Calculated properties

4-layer GaSe with AbbA CaaC BccB CbbC stacking, atomic planes listed from the bottom, A/B/C for anions and a/b/c for cations; DFT-LDA (remark: not checked against measurements); lattice parameter fixed to that of the isolated monolayer: 3.706 angstrom; electrostatic potential jump from the vacuum below to the vacuum above: 59.8 mV; OOP 2D polarization (positive when pointing up): 0.529 pC/m
glassy In2O3, O atom (bonded to 4 In; 2.49 Å from the defect) at two interstitial H from a split H2 (charge 0; as one H on metal and a hydroxyl; the metals nearest to either H are In at 1.9 Å, In at 2.1 Å, In at 2.6 Å, In at 2.6 Å and In at 3.1 Å); r2SCAN meta-GGA (remark: such values missed their lab check; a learned potential made the glass; includes a lasting rearrangement of the glass); C_Q(¹⁷O): -0.86 MHz; quadrupolar asymmetry: 0.67
unsupported 5-cation-layer HfO2 (111) slab cleaved from the centrosymmetric orthorhombic Pbcn phase, Miller indices referred to a 4.9 × 5.7 × 5.2 Å cell, under -3% biaxial strain, clean surfaces; r2SCAN+rVV10 (remark: not checked against measurements; it may have no barrier to the lower form; only metastable); d_1,2 (cation layers numbered from the higher-E_vac surface): 3.185 angstrom; d_2,3 (cation layers numbered from the higher-E_vac surface): 3.032 angstrom; d_3,4 (cation layers numbered from the higher-E_vac surface): 2.964 angstrom; d_4,5 (cation layers numbered from the higher-E_vac surface): 2.922 angstrom
decomposition of surface-bound CH3OH to surface-bound CH2OH and H on Mo(321) with 1.2 coadsorbed C6H6 per nm², surface cell area 1.67 nm²; harmonic transition-state theory on RPBE//rev-vdW-DF2 (remark: any barrier to entering the layer is left out); decadic logarithm of the reactive sticking coefficient at 300 °C in the absence of blocking by the layer: -7.3
BAs:Se (F-43m, [Se] = 2.3×10²¹ cm⁻³, 6.25% of the As sublattice), periodically repeated neutral dopants, lattice constants fixed at the undoped r2SCAN values, no SOC; HSE06 on r2SCAN geometries (remark: this method missed its lab check); calculated change in E_g with doping (host-like valence edge to host-like conduction edge): -0.057 eV
2-atom magnesium cluster on the bare (0001) face of β-Si3N4, lowest-energy isomer identified, without surface reaction; DFT (PBEsol) (remark: the same calculation in r2SCAN+rVV10 missed its lab check; the intact adatom is only metastable; the surface is metastable, as it has a lower form); −E_form per atom of the adsorbed cluster, relative to isolated adatoms (positive = stable): 0.03 eV; E_(N−1) + E_1 − E_N (adsorbed clusters and isolated adatom): 0.05 eV
wurtzite gallium(III) nitride, Pt incorporated on the Ga sublattice, neutral defect with 3 unpaired electrons; HSE06 (partly with r2SCAN force constants) + T-matrix (remark: not checked against measurements; leaves out scattering by the defect's spin or reorientation); lowest-lying phonon scattering resonance frequency, phase-shift derived, sharp or broad: 2.3 THz
wurtzite ZnO in P63mc, Li on Zn's site next to a vacancy of Zn, charge -1, spin 1, about C1 symmetry, nucleus: Zn with 4 O at 1.95 to 1.97 Å, 1.97 Å from the atom with the most spin, the higher in isotropic coupling's size of 2 such; PBEsol on HSE06 geometries (remark: the isotropic part lacks core polarization); a_iso(⁶⁷Zn): -10.8 MHz; b(⁶⁷Zn) (hyperfine convention A∥ = a + 2b): -1.24 MHz